Simulation summary

| formula | space group | system | method | remark | average volume per atom [Å³ per atom] |
|---|---|---|---|---|---|
| F3 N3 Pb2 Zr2 | #47 | at a pressure of 15 GPa | DFT (LDA) | - | 13 |
| O2 Pr1 S1 Ti1 | #123 | - | PET-OMat-S (machine-learned potential) | not the ground state | 15 |
| Ag2Cu3NiSn2 | R3m | at 3 GPa | PET-OMAD-S (machine-learned potential) | - | 15 |
| Pt1 Sn8 Zn1 | #21 | - | DFT (r2SCAN) | - | 25 |
| Pb2BiTaO6 | Amm2 | - | DFT (PBE) | - | 18 |
| SnZnO2 | P4/nmm | - | DFT (LDA) | - | 14 |
| Hf1 O9 Sn2 Sr3 | #123 | - | DFT (r2SCAN) | - | 14 |
| Cs2IBr | Fm-3m | -0.8% biaxial strain in the (001) plane | DFT (PBEsol) | - | 42 |